According to PBE0-D3(BJ)/SMD//B3LYP-D4 with no outer waters, the aqueous conversion of [La(SO4)(OH)(H2O)6] (distorted dodecahedral, singlet, ligand bound by 1 sulfuryl O) to [La(SO4)(OH)(H2O)3] (octahedral, singlet, ligand bound by 2 sulfuryl O) (balanced by liquid water; ligand, in any protonation state: sulfate) (remark: not checked against measurements) has a standard ΔG at 25 °C of -5.7 kJ mol⁻¹. At the HSE06 level, Mg on Si's site next to Ti on Si's site in 4H-SiC in P63mc (4H polytype, charge -1, spin 1/2, on the quasi-cubic site of Si and the quasi-cubic site of Si, about C1 symmetry, nucleus: Si with 4 C at 1.85 to 1.89 Å, 1.85 Å from the atom with the most spin, mean of 2 alike) shows a Voronoi spin population of the atom of 0.004 electrons, a net s-electron spin within the atom's projector augmented-wave sphere of -0.003 electrons, an atomic p spin population ρp (PAW sphere) of -0.007 electrons and a d-orbital spin population in the atom's PAW sphere of 0.010 electrons. At the optB88-vdW//rev-vdW-DF2 level, CHOH on Rh(111) with 1.9 preadsorbed MeCp ligands per nm² (in-plane cell area 1.57 nm²) (remark: the same calculation in rev-vdW-DF2 missed its lab check on clean surfaces) shows a formation energy relative to CH4(g), H2O(g) and H2(g) of 1.18 eV. According to r2SCAN, Zn on Si's site next to interstitial C in diamond cubic Si in Fd-3m (net spin 1 μB at charge +1 and 0 μB at charge 0) (remark: it has rearranged away from the named sites; the same atoms are lower as another defect; this method missed its lab check) has a donor level (0/+1) above Ev of 0.11 eV and a donor level (0/+1) below Ec of 0.66 eV. At the r2SCAN with semicore states level, an O atom (bonded to 2 In and 1 Ga at 1.81 to 2.18 Å) in non-crystalline In–Ga–Zn oxide with [In]:[Ga]:[Zn] = 2:1:1 (non-defective cell, melt-quench realization 8) (remark: such values missed their lab check; a learned potential made the glass) shows a ¹⁷O quadrupolar coupling constant C_Q of 4.43 MHz. At the r2SCAN+rVV10 level, Nb_6 cluster adsorbed on a freestanding MoS2 monolayer with a top-side S vacancy concentration of 1/16 (energetically best mounded or standing shape) shows a d_min(Nb-Nb) in the cluster of 2.30 Å, a closest contact with a surface S atom of 2.38 Å, a qB(cluster) of 2.41 e, a net spin magnetization of the cluster by Hirshfeld partitioning of 0.0 μ_B and a cluster adhesion energy referenced to the unrelaxed gas-phase cluster in its supported shape (positive means bound) of 9.32 eV. According to PBEsol, rutile TiO2 with 1 La_Ti and 1 Li_i per 16-f.u. cell (lowest-energy arrangement identified, zero stress, space group P1, ideal rutile cell setting with a ≤ b) (remark: not checked against measurements; the rutile cell is partly reconstructed; the rutile cell can't hold a distortion that may lower it; the cell is polar, so this may be a frozen ferroelectric's response; undoped rutile TiO2 comes out much too soft; includes local shifts around the defects) has a formal-charge ionic polarization of 8.8 μC cm⁻². According to r2SCAN with semicore states, a Zn atom (bonded to 4 O at 1.94 to 2.07 Å) in a-In-Zn-O (cation ratio In:Zn = 2:1) (non-defective cell, melt-quench realization 3) (remark: such values missed their lab check; a learned potential made the glass) has a ⁶⁷Zn NMR quadrupolar coupling parameter C_Q of 9.5 MHz. At the PBE0-D3(BJ) level, the gas-phase reaction Ta(NtBu)(NMe2)3 + NH3 → Ta(NtBu)(NH2)(NMe2)2 + HNMe2 (remark: not checked against measurements) shows a heat of reaction at 298 K (ΔH, negative if exothermic) of 9.7 kJ mol⁻¹ and a reaction entropy ΔSr (298 K, 1 bar) of 44 J/(mol K). According to r2SCAN+rVV10, a gain peak (mostly the N-H stretch of hydrogen-bonded NH bonded to two Si; the higher in wavenumber of 2 such) in the infrared difference spectrum (after less before, reacting groups only, field normal to the surface, 20 cm-1 line width) of the step N-H* + SiCl4 → N-SiCl3* + HCl on β-Si3N4(0001) surface terminated with 6.0 NH2 and 6.0 NH per nm² (in-plane cell area of 1.5 nm²) (remark: such values missed their lab check in r2SCAN+rVV10; the product may have lower forms) has a vibrational frequency in the harmonic approximation of 3288 cm⁻¹. At the HSE06 level, polar orthorhombic (Pca21) ZrO2 with La on 3.12% of the cation sites and H on 1.56% of the anion sites (stress-free, one quasi-random Zr31LaO63H cell) (remark: not checked against measurements) shows an average high-frequency dielectric constant ε∞ of 4.68. According to r2SCAN+rVV10 on r2SCAN geometries, one impact of a neutral 25 eV Ar atom on clean monoclinic ZrO2(-111) surface (perpendicular impact, aimed 0.79 Å laterally from an O atom 1.2 Å beneath the top and 1.61 Å from a Zr atom 1.2 Å beneath the top, 0 K slab, at the instant of greatest force on the projectile) (remark: not checked against measurements; one trajectory, not a mean) has a P.E. w.r.t. the resting slab and a non-interacting projectile of 11.80 eV.